* Co2Fe (11-20) (P-3m1), 7.9 Å film: HSE06 work function φ 4.81 eV